{"compound": "As2MoS4Ta", "space_group": "P2/m, no. 10", "method": "DFT-r2SCAN", "calculated bandgap energy [eV]": 0.00}
{"compound": "Au3Bi5Sb", "space_group": "P31m, no. 157", "method": "r2SCAN+rVV10", "mass per unit volume [g/cm³]": 11.84, "decomposition energy (negative if stable) [meV atom⁻¹]": 18, "atomisation energy per atom [eV atom⁻¹]": 2.99, "density of states at the Fermi level [per eV per atom]": 0.47}